DFT results

The (10-15) facet of Mg10N [P-3m1] was studied in r2SCAN, where its work function equals 3.65 eV. Within r2SCAN, Nb3C2H [Immm] is found to have a magnetization M of 0.00 Bohr magnetons per atom.